First-principles data

crystal & symmetry & system & method & remark & result \\
\hline
TiN(100) (clean surface) & - & reaction RuCp2 → C10H9Ru* + H* (by C-H scission, on the surface's metal atoms; RuCp2 = bis(cyclopentadienyl)ruthenium) at a full inhibitor layer of acetic acid (bound by AcOH → C2H3O2* + ½ H2; 5.6 per nm²), surface cell area 1.78 nm² & rev-vdW-DF2//r2SCAN+rVV10 & not checked against measurements; from a constrained structure, not a true saddle & ΔE‡ relative to the separated reactants 4.74 eV; transition-state energy relative to the adsorbed state 5.15 eV; ΔETS, inhibited minus uninhibited surface, each at its best site 3.91 eV \\
alpha-quartz silica & P3_221 & O(i) defect, μ_tot(q = +1) = 1 μB, μ_tot(q = 0) = 0 μB, q = +1 in a metastable atomic configuration & DD-r2SCAN & - & (+/0) defect level above the top of the valence band 2.71 eV; (+/0) defect level below the bottom of the conduction band 7.87 eV \\
gaseous InMe2(NH3) & - & name: amminedimethylindium & ωB97M-V//ωB97X-D3(BJ) & - & square root of the mean-square radius of the fragmented anion's excess-electron orbital 2.3 Å \\
reaction Ru(acac)* + O* → Ru* + CH3C(O)2CHC(CH3)O* on Ru(0001) & - & acac: acetylacetonate & harmonic transition-state theory on rev-vdW-DF2 & this method missed its lab check on barriers; the saddle is only one stage's, and another may be higher; DFT didn't follow the whole path & log₁₀(k1/s⁻¹), forward step, per site with θ = 1 for each adsorbed reactant, T = 200 °C -6.1; log₁₀(k1/s⁻¹), forward step, per site with θ = 1 for each adsorbed reactant, T = 300 °C -3.1; log₁₀(k1/s⁻¹), forward step, per site with θ = 1 for each adsorbed reactant, T = 400 °C -1.0; log10 of the site-normalized backward rate constant in s⁻¹ at unit coverages, 300 °C 7.0 \\
amorphous In-Ga-Zn-O (In:Ga:Zn = 10:1:1) & - & O atom (of a hydroxyl; neighbours In at 2.12 Å (which has 6 O), In at 2.27 Å (5 O), In at 2.31 Å (6 O); H at 1.002 Å; 1.0 Å from the defect) at interstitial H (charge +1; as a hydroxyl; nearest metals In at 2.7 Å, In at 2.7 Å, In at 2.8 Å, In at 2.8 Å and In at 2.9 Å), 1 eV smearing, energy calibration from the experimental ZnO peak position & r2SCAN with half a core hole & such values missed their lab check; a learned potential made the glass & X-ray absorption onset E_onset at the O K edge (0.25 Mb criterion) 532.92 eV; spectral centroid Ec of the oxygen K-edge absorption in the range 528 to 548 eV 540.13 eV; energy position of peak 1 of 2 in the O K-edge X-ray absorption near-edge structure 534.4 eV; energy of the 2nd of 2 maxima in the oxygen K-edge X-ray absorption spectrum 541.0 eV \\
dissociative ionization of gaseous CH2FCH2F into CH2FCHF + H⁺ + 2 e⁻ by electron impact & - & parent molecule: 1,2-difluoroethane & CCSD(T)//ωB97X-D3(BJ) & - & thermochemical threshold Eth(0 K) 17.83 eV \\
nitrogen dangling bond (two silicon neighbors) with added hydrogen close to the interface between Si3N4 and (001) silicon & - & distance from interface 1 into the amorphous Si3N4: 0.4 Å & HSE06 & one site in one model; the defect moves or rebonds away from this site; a lower structure may be missing; not checked against measurements & binding energy (positive if bound) relative to interstitial H 4.3 Å into the amorphous Si3N4 (Fermi level at the VBM of Si) 0.14 eV; binding energy (positive if bound) relative to interstitial H 4.3 Å into the amorphous Si3N4 (Fermi level at mid-gap of Si) 0.99 eV; binding energy (positive if bound) relative to interstitial H 4.3 Å into the amorphous Si3N4 (Fermi level at the CBM of Si) 1.01 eV \\
trinickel aluminide & Pm-3m & V_Ni–C complex, 5 Ni around C, vacancy creation plus C insertion, diamond and elemental Ni reservoirs & RPBE on rescaled r2SCAN geometries & not checked against measurements; run without spin, though r2SCAN would give the crystal moments & energy of solution ΔE_sol (ZPE not included) 1.05 eV \\
H12Si108 model of a-Si:H with 10% H & - & reaction Si-Si + NH3 → Si-NH2 + H-Si of one molecule with one Si-Si bond, at one 2.33 Å bond picked as typical, with the attacked Si bonded to 4 Si, and the leaving Si to 4 Si at angles of 98°, 99° and 102° to the bond, in the product & r2SCAN+rVV10 & a learned potential made the glass; other bonds change too & d(Si_attacked–Si_leaving) 3.36 Å; distance between the attacked Si and the N of the molecule 1.81 Å; distance between the attacking molecule's nitrogen and the transferring hydrogen 3.48 Å; Si···H distance (leaving atom to transferred atom) 1.54 Å \\
diamond cubic silicon & - & Bi(Si) defect, in the q = +1 charge state & r²SCAN & such values missed their lab check; one k-point can split like atoms by about 0.3 eV; the frozen core may make Si's shifts 10 to 20% too large & initial-state chemical shift of the Si 2p binding energy with respect to the defect-free host, averaged over 4 atoms located 2.6 Å from the center of the defect 0.60 eV; initial-state chemical shift of the Si 2p binding energy with respect to the defect-free host, averaged over 11 atoms located 3.9 Å from the center of the defect 0.31 eV \\
Cu4 Hf3 Si4 & Immm & r2SCAN-relaxed structure, a < b < c & r2SCAN + Boltzmann transport with a constant relaxation time & this method missed its lab check on Hall coefficients for a constant mean free path & ordinary low-field Hall coefficient RH for B ∥ a at 295 K (negative for electrons) 0.030 ×10⁻¹⁰ m³/C; ordinary RH at 295 K (H ∥ b, low-field limit, negative if electron-like) 3.53 ×10⁻¹⁰ m³/C; ordinary Hall coefficient R0 in the low-field limit (T = 295 K, H ∥ c, negative for electrons) 7.27 ×10⁻¹⁰ m³/C; 295 K ordinary Hall coeff. (low field, avg. over directions, − for electrons, + for holes) 3.61 ×10⁻¹⁰ m³/C \\
reaction 2 RuCl4(g) + 7 SiH4(g) → Ru2Si3(s) + 4 SiCl2(g) + 14 H2(g) & - & - & CCSD(T) with measured sublimation enthalpies and rev-vdW-DF2's formation energy of the solid & - & ΔrH(298 K) -9.87 eV \\
reaction TaF* → Ta* + F* on N-terminated ε-TaN(10-11) & - & - & r2SCAN+rVV10//rev-vdW-DF2 & the same calculation in rev-vdW-DF2 missed its lab check & reaction barrier measured from the adsorbed reactant 1.40 eV \\
Ag3 Sb1 & Pmmn & r2SCAN-relaxed structure, a < c < b & r2SCAN with spin–orbit coupling + Boltzmann transport with a constant mean free path & the same calculation in r2SCAN missed its lab check; a component's sign depends on the scattering that is assumed & ordinary low-field Hall coefficient RH for B ∥ a at 295 K (negative for electrons) -27.0 ×10⁻¹⁰ m³/C; ordinary RH at 295 K (H ∥ b, low-field limit, negative if electron-like) 1.43 ×10⁻¹⁰ m³/C; ordinary Hall coefficient R0 in the low-field limit (T = 295 K, H ∥ c, negative for electrons) -8.99 ×10⁻¹⁰ m³/C; 295 K ordinary Hall coeff. (low field, avg. over directions, − for electrons, + for holes) -11.5 ×10⁻¹⁰ m³/C \\
Al3Lu & Pm-3m & interstitial Al & RPBE + defect scattering theory & not checked against measurements; another form has nearly the same energy & specific residual resistivity (dilute limit) 13.8 μΩ cm per at.% \\
CH3CCH adsorbate on Mo(111) & - & - & optB88-vdW//rev-vdW-DF2 & the same calculation in rev-vdW-DF2 missed its lab check on binding energies & G_ads (harmonic), 10 Pa, 200 °C -1.68 eV; G_ads (harmonic), 10 Pa, 300 °C -1.41 eV; G_ads (harmonic), 10 Pa, 400 °C -1.14 eV \\
oxygen vacancy in amorphous Ga–Zn–O (Ga:Zn = 1:1) & - & independent structural model 5 with 162 atoms & DD-PBE0 + transition-state theory with r2SCAN prefactors & a learned potential made the glass; not checked against measurements; the highest saddle's energy is only estimated; a lower path may be missing & base-10 logarithm of the defect diffusivity in cm²/s at 100 °C in the +2 charge state -22.6; base-10 logarithm of the defect diffusivity in cm²/s at 200 °C in the +2 charge state -17.9; base-10 logarithm of the defect diffusivity in cm²/s at 300 °C in the +2 charge state -15.1; base-10 logarithm of the defect diffusivity in cm²/s at 400 °C in the +2 charge state -13.2 \\
HCHO on an initially clean (110) surface of NiAl & - & molecular adsorbate, areal density 1.08 nm⁻² & vdW-DF2 & - & minimum C-Ni distance between adsorbate C and surface Ni 1.98 Å \\
Pca2_1 Hf0.5Zr0.5O2:(La,Sc) with 3.12% La and 3.12% Sc on the cation sublattice and 1.56% charge-compensating V_O on the O sublattice & - & no applied stress, random alloy modelled by one Hf15Zr15LaScO63 SQS, single-domain, axis convention: 1 the longest axis, 3 parallel to P on the fluorite-referenced branch & LDA & not checked against measurements & piezoelectric tensor component e33 -1.63 C/m²; piezoelectric tensor component e31 -1.07 C/m²; piezoelectric tensor component e32 -1.64 C/m²; piezoelectric tensor component e15 -0.14 C/m²; piezoelectric tensor component e24 0.68 C/m² \\
alpha-aluminum oxide & - & P(Al) defect, charge -1, spin 1/2, about C3 symmetry, nucleus: Al with 6 O at 1.84 to 1.98 Å, 3.19 Å from the atom with the most spin, mean of 3 alike & HSE06 & the isotropic part lacks core polarization & aluminum-27 A-tensor principal value closest to zero 0.51 MHz; aluminum-27 A-tensor principal value ranked second by magnitude 0.66 MHz; largest-magnitude principal component of A(²⁷Al) 2.57 MHz \\
InGaZnO4 in the amorphous state & - & O atom (bonded to 2 In and 1 Ga; 2.90 Å from the defect) at an O vacancy holding one H (charge +1; as H on metal; the missing O was bonded to 1 In, 2 Ga and 1 Zn; nearest metals Ga at 1.8 Å, Zn at 2.1 Å, In at 2.3 Å, Ga at 2.3 Å and Ga at 3.4 Å) & r²SCAN & not checked against measurements; a learned potential made the glass; without the cell's charged background, about 0.2 eV higher per unit of positive charge; with the core hole its sign may differ & O 1s XPS binding energy shift (initial-state approximation) referenced to the mean of all O sites in the defect-free film -0.09 eV; defect-induced initial-state shift in the O 1s binding energy of the same atom 0.07 eV \\
amorphous Ta2O5 with 4.7 OH per nm² & - & HfCl4 adsorbed on a full inhibitor layer of (dimethylamino)trimethylsilane (bound by SiMe3(NMe2) + H* → SiC3H9* + C2H7N; 3.9 per nm²), 1.27 nm² cell & transition-state theory on ωB97M-V//r2SCAN+rVV10 & not checked against measurements; one patch of a glass that a learned potential made; the slab has a lower form; with estimated vibrations & common logarithm of k_des in s⁻¹ for the molecularly adsorbed species leaving intact at 150 °C 12.1; common logarithm of k_des in s⁻¹ for the molecularly adsorbed species leaving intact at 250 °C 13.0 \\
pristine anatase TiO2(101) & - & surface O atom (bonded to 3 Ti, and to Hf of the adsorbate; 0.5 Å below the adsorbate-free surface's top heavy atom) beside the adsorbed product of the step Hf(NMe2)4 → Hf(NMe2)3* + NMe2*, coverage 0.86 × 10¹⁴ cm⁻² & PBEsol ΔSCF on r2SCAN+rVV10 geometries & its lab check passed, but had no case like this; the product may have lower forms & O 1s XPS peak position on a binding-energy scale zeroed at the adsorbate-free surface's vacuum level and calibrated with one measured line 536.11 eV; EB(O 1s) − EB(substrate O 1s) 0.44 eV \\
SiHCl3(ads) → SiHCl2(ads) + Cl(ads) on the Cu(111) surface & - & - & optB88-vdW//rev-vdW-DF2 & not checked against measurements & ΔE_rxn (species adsorbed separately) -0.40 eV \\